Computed values

Formula & Space group & Functional & Result \\
\hline
AgHg2AlS4 & I-42m & r2SCAN & ΔH$_f$ -0.55 eV/atom \\
Ag$_2$VO$_2$(AsO$_4$) & P-1 & r2SCAN+rVV10 & maximum Brillouin figure of merit n⁷p²/(ρv) 678 10⁻⁹ m² s/kg; mean refractive index change per unit pressure 9.65 10⁻³ per GPa; highest AO figure of merit for longitudinal acoustic waves 21 10⁻¹⁵ s³/kg \\
Ca$_3$Ag$_3$Sb$_2$P & P-62m & PBEsol, at 300 K with vibrations & vibrationally corrected PBEsol equilibrium volume at 300 K 22.79 Å³ per atom \\
Li$_3$AgAl$_4$Te$_8$ & P-4 & r2SCAN & net spin moment 0.00 μB per atom \\
LuHfAu$_4$ & P4/mmm & r2SCAN & calculated energy band gap 0.00 eV \\
KCuH$_2$ & I-42d & r2SCAN & density ρ 3.26 g/cc; cohesive energy (E$_{coh}$) 2.50 eV/atom \\
Na$_2$AgBi & P4/mmm & r2SCAN+rVV10 & density ρ 6.14 g/cc; decomposition energy (negative if stable) 224 meV per atom; cohesive energy (E$_{coh}$) 2.12 eV/atom; electronic DOS g(E$_F$) 0.30 per eV per atom \\
La$_3$AcO$_4$F$_4$ & R3m & r2SCAN & net spin moment 0.00 μB per atom \\
Lu$_2$TlC & P6$_3$/mmc & r2SCAN & ΔH$_f$ -0.56 eV/atom \\
Si3P2 & C2/m & r2SCAN & density ρ 2.10 g/cc; cohesive energy (E$_{coh}$) 4.23 eV/atom \\
Hg3PoF6 & P1 & rev-vdW-DF2 & density ρ 7.53 g/cc \\
HgZnAsO$_4$ & P-1 & r2SCAN & density ρ 6.59 g/cc; decomposition energy (negative if stable) 7 meV per atom; cohesive energy (E$_{coh}$) 3.56 eV/atom \\
Tl$_2$Ba$_3$I$_8$ & C2 & r2SCAN+rVV10 & net spin moment 0.00 μB per atom \\
BiInTe$_2$ & R-3m & r2SCAN+rVV10 & density ρ 7.33 g/cc; decomposition energy (negative if stable) 44 meV per atom; cohesive energy (E$_{coh}$) 2.84 eV/atom; electronic DOS g(E$_F$) 0.03 per eV per atom \\
BaCoRuSb$_2$ & I-4m2 & PBEsol & density ρ 7.72 g/cc; electronic DOS g(E$_F$) 0.56 per eV per atom \\
La$_2$GeBr$_2$ & P-3m1 & r2SCAN+rVV10 & density ρ 5.09 g/cc; decomposition energy (negative if stable) -6 meV per atom; cohesive energy (E$_{coh}$) 4.83 eV/atom \\